DFT results

compound, symmetry, case, method, shortest interatomic distance from S in the bulk crystal (charge state +2) [Å], "net charge on the sulfur atom from Löwdin population analysis, for the bulk defect with total charge +2 [e]"
SiC, "P6_3mc, no. 186", "S_C at the C core of the basal-plane 30° Shockley partial dislocation, 4H polytype, Burgers vector 1/3⟨1-100⟩, line along ⟨11-20⟩, glide plane (0001), core structure: glide set, with its core atoms paired along the line, one defect per 12.3 Å of line", DFT-r2SCAN, 2.18, 0.00